Calculated properties

Compound, Space group, System, Functional, Remark, Result, experiment
LiAgCl2, R-3m, -, PW91, -, mean electron mass 0.56 m_e, -
ordered W0.8Mo0.2, Fmmm, "-1.5% biaxial strain parallel to (100), zero out-of-plane strain", EAM (force field), -, "energy relative to the unstrained cell 16.33 meV/atom; mean in-plane stress, positive in tension -11.32 GPa", -
molybdenum diboride, P6_3/mmc, -, DFT (PBEsol), -, density of states within about 0.4 eV of the Fermi level 0.282 states/eV per atom; shear modulus (Hill average) 232.6 GPa; Young's modulus (Hill average) 559.8 GPa; elastic constant C11 593.6 GPa; elastic constant C12 143.7 GPa; elastic constant C13 166.5 GPa, MoB2 (phase not stated): Young's modulus = 569 GPa
PdPtRb4, R-3m, -, DFT (PBEsol), -, elastic Debye temperature 112.7 K, -
B2PN, -, "two-dimensional crystal, uniaxial strain εxx = +0.8%, x ∥ shortest lattice vector", DFT (PBE), -, calculated smallest direct gap 1.991 eV, -
ordered Cd0.75Zn0.25Te, P-43m, -, DFT (PBE), -, volume 35 Å³/atom, -
CdI2-type tin diselenide, -, "(0001) biaxial strain, ε = -1.5%", SevenNet-0+D3(BJ) (machine-learned potential), without LO-TO splitting, top optical phonon 202 cm-1, -
FeZr2Se2S2, Cm, "(001) biaxial strain, ε = +1%", SevenNet-l3i5+D3(BJ) (machine-learned potential), -, "energy relative to the unstrained cell 1.627 meV/atom; mean in-plane stress, positive in tension 1.303 GPa", -
KLaTi2O6, Amm2, +1% biaxial strain in the (001) plane, PW91, -, "energy relative to the unstrained cell 2.570 meV/atom; mean in-plane stress, positive in tension 3.322 GPa", -
ordered Ge0.0625Si0.9375, P3m1, -, HSE06@PBE, -, calculated smallest direct gap 1.570 eV, -
NbTaLi2O6, Fm-3m, -, WC, -, calculated smallest direct gap 1.831 eV, -
SnPt3, Pm-3m, on the lattice of VPt3, DFT (PBE), without LO-TO splitting, top optical phonon 221 cm-1, -